Simulation summary

compound & symmetry & case & theory & net magnetic moment μ [Bohr magnetons per atom] \\
\hline
CoCsS$_2$ & Immm, No. 71 & -1.5% (100) biaxial strain & DFT (PBEsol) & 0.15 \\